First-principles data

(101) surface of α-cristobalite SiO2 with 4.9 Q³ silanols/nm², band of the bend of OH bonded to Hf (one mode per cell) at the reacting site after the step O-Hf(OMe)3* + H2O → O-Hf(OH)(OMe)2* + MeOH (earlier: Hf(OMe)4 monomer binds at O-H and loses OMe as MeOH), 1.6 nm² cell by DFT (PBEsol) (remark: not checked against measurements; the product may have lower forms; less sure, as it couples to atoms that were held; rough, from few k-points) -> IIR per cell (in-plane, x + y) 110 km/mol